aqueous [In(C2H8N2)(OH)(H2O)3]²⁺ ion, octahedral, singlet, ligand bound by 2 amine N; ligand, in any protonation state: ethylenediamine; ωB97M-V/SMD//B3LYP-D4 with no outer waters; lowest Wiberg bond order from In to the ligand's amine N 0.35; highest Wiberg bond order from In to the ligand's amine N 0.37; indium–hydroxo Wiberg bond order (WBO) 0.61; smallest In–O(water) Wiberg bond index (WBI) 0.26; largest In–water Wiberg bond order 0.27
[In(C2H8N2)2(H2O)2]3+ in water, octahedral, singlet, ligand bound by 4 amine N; ligand, in any protonation state: ethylenediamine; ωB97M-V/SMD//B3LYP-D4 with no outer waters; lowest Wiberg bond order from In to the ligand's amine N 0.37; highest Wiberg bond order from In to the ligand's amine N 0.39; Wiberg bond index for In–O(aqua) 0.28